Calculated properties

NaBa2Sr2B3N6 (Fmmm, #69), on the lattice of NaSr2Pb2B3N6 by AM05 => calculated energy gap 2.15 eV
MgZnNa4Si2Se8 (Amm2) by HSE12s => calculated minimum vertical band gap 2.227 eV
Ti4RuFe3 (I4/mmm), -2.25% biaxial strain in the (001) plane, other dimensions held by SevenNet-l3i5 (machine-learned potential) => elastic strain energy 21.31 meV per atom, half-trace of the in-plane stress tensor (compression negative) -12.22 GPa
OsS2Cl12 (C2/m, #12) by HISS => net magnetization 0.13 μB per atom